Calculated properties

formula  case  functional  remark  log10 of the uptake selectivity for W(110) over Si<sub>3</sub>N<sub>4</sub> (ratio of rates) at 150 °C  log10 of the uptake selectivity for W(110) over Si<sub>3</sub>N<sub>4</sub> (ratio of rates) at 250 °C  log10 of the uptake selectivity for W(110) over Si<sub>3</sub>N<sub>4</sub> (ratio of rates) at 350 °C
bare W(110) versus amorphous Si<sub>3</sub>N<sub>4</sub> with 4.3 NH<sub>2</sub> and 4.3 NH per nm²  initial uptake of (cyclopentadienyl)tris(dimethylamido)hafnium with no inhibitor, p<sub>precursor</sub> = 10 Pa  transition-state theory on r2SCAN+rVV10 (no better than guessing on published processes)  this method missed its lab check on sticking probabilities; first steps on ideal surfaces, not a film's selectivity; one patch of a glass that a learned potential made; the slab has a lower form; this approach missed its lab check on selectivity; uptake on Si3N4 may be too low; uptake on W(110) may be too high  2.6  3.7  4.4